At the TASK level, an O vacancy with added H near the interface of amorphous HfO2 on amorphous SiO2 (0.8 Å into the amorphous SiO2 from interface 1) (remark: one site in one model; a metastable level in HSE06; the same calculation in HSE06 missed its lab check) shows a thermodynamic transition level ε(+1/0) relative to the valence band maximum of amorphous HfO2 of 3.97 eV.
At the TASK level, Hf-on-Al substitutional defect near the amorphous HfO2/amorphous Al2O3 heterointerface (0.4 Å into the amorphous Al2O3 from interface 1, at a site bonded to 5 O) (remark: one site in one model; not converged with the cell's size; the same calculation in HSE06 missed its lab check) shows a thermodynamic transition level ε(+1/0) relative to the valence band maximum of amorphous HfO2 of 4.04 eV and a thermodynamic transition level ε(0/-1) relative to the valence band maximum of amorphous HfO2 of 4.26 eV.